Computed values

| Crystal | Space group | Case | Functional | Average DOS within approximately ±0.4 eV of the Fermi level [states/eV per atom] |
|---|---|---|---|---|
| ordered Hf0.5Ti0.5N | No. 141 | V(Hf)^×, simulation box of 32 atoms | revTPSS | 0.370 |